Task: estimate the GGA-PBEsol result for In2AlP2As [P3m1].
Answer: calculated lowest direct bandgap 0.938 eV

Q: What does DD-RSH-CAM give for orthorhombic hafnium tin titanium oxide Hf2SnTiO8 [Cmm2, No. 35]?
A: The calculated lowest direct bandgap is 5.364 eV.

Q: What does HSE give for B3P2Sb [P3m1]?
A: The calculated lowest direct bandgap is 1.909 eV.

Q: What does PBEsol+D3(BJ) give for rhombohedral RbLaSSe [R3m, No. 160] (lattice fixed to that of CsLaSSe)?
A: The calculated lowest direct bandgap is 2.458 eV.